First-principles data

Compound & Symmetry & Case & Theory & Specific surface energy [J m-2] \\
\hline
LiAg$_7$Mg$_{16}$Ga$_8$Te$_{32}$(211) & I$\bar{4}$2m, no. 121 & - & r²SCAN & 0.43 \\
HgCd3O4 & Pmn21 & (210) surface & r²SCAN & 0.77 \\